## La-doped HfO₂/SiO₂ gate stack on Si(001), Si dangling bond (backed by two Si and one O) with added F (charge 0; 0.2 Å into the amorphous SiO2 from the Si/SiO2 interface at the channel's lower face; nearest its centre are F at 0.8 Å, Si at 0.8 Å and O at 2.0 Å) in a stack
PBEsol on HSE06 geometries results
remark: atoms' shifts narrowly missed their lab check; one small model of the interface
initial-state contribution to the defect-induced Si 2p binding-energy shift of an atom 0.8 Å from the defect's center: 0.63 eV
initial-state contribution to the defect-induced O 1s binding-energy shift of an atom 2.0 Å from the defect's center: 0.11 eV
average initial-state Si 2p BE shift due to the defect for 2 atoms 2.7 Å from its center: 0.00 eV
initial-state contribution to the defect-induced Si 2p binding-energy shift of an atom 3.6 Å from the defect's center: 0.06 eV
initial-state contribution to the defect-induced O 1s binding-energy shift of an atom 3.8 Å from the defect's center: -0.04 eV
initial-state contribution to the defect-induced O 1s binding-energy shift of an atom 3.9 Å from the defect's center: 0.00 eV

## SiO2 on the polar faces of 4H-SiC (model 4), regular C-C bond with added 2 F (charge -2; 0.2 Å into the amorphous SiO2 from the interface at the Si face (0001) of 4H-SiC; nearest its centre are H at 0.6 Å, C at 1.2 Å and F at 1.4 Å) in a stack
PBEsol on HSE06 geometries results
remark: atoms' shifts narrowly missed their lab check; one small model of the interface; the passivant doesn't stay bonded at the defect
defect-induced ΔE_B(Si 2p) (initial state, one atom 3.7 Å from the defect center, 3rd highest of 3 distinct values there): -1.33 eV
change in Si 2p binding energy on introducing the defect (initial-state model, single-atom value, 2nd highest among 3 kinds of site 3.7 Å from the defect centre): -1.07 eV
defect-induced Si 2p BE shift without final-state effects (one atom 3.7 Å from the defect center, maximum signed value of the 3 site types there): -0.78 eV
initial-state contribution to the defect-induced O 1s binding-energy shift of an atom 3.7 Å from the defect's center: -0.92 eV
initial-state contribution to the defect-induced O 1s binding-energy shift of an atom 3.9 Å from the defect's center: -0.99 eV
initial-state contribution to the defect-induced Si 2p binding-energy shift of an atom 4.0 Å from the defect's center: -0.92 eV